First-principles data

When α-cristobalite germanium dioxide in P41212, No. 92 is calculated with r2SCAN, the magnetic moment is 0.0 Bohr magnetons per atom.